compound, symmetry, method, spectral reflectance R(λ) at 450 nm [%], spectral reflectance R(λ) at 550 nm [%], spectral reflectance R(λ) at 633 nm [%], spectral reflectance R(λ) at 650 nm [%]
PbPdPr, P-62m, r²SCAN, 53, 46, 54, 56
Li2AuGa, F-43m, r²SCAN, 76, 88, 90, 90